Simulation summary

[LAK ΔSCF on r2SCAN geometries] amorphous mixed oxide of indium, gallium and zinc in the atomic proportions 10:1:1, O atom (neighbours In at 2.05 Å (which has 5 O), In at 2.09 Å (6 O), In at 2.10 Å (4 O); 2.18 Å from the defect) at an O vacancy (charge +2; the missing O was bonded to 4 In; nearest metals In at 2.2 Å, In at 2.4 Å, In at 2.7 Å, In at 2.8 Å and In at 3.5 Å) (remark: not checked against measurements; a learned potential made the glass; without the cell's charged background, about 0.2 eV higher per unit of positive charge): O 1s chemical shift in binding energy, referenced to the average of all O sites in the defect-free film = 0.15 eV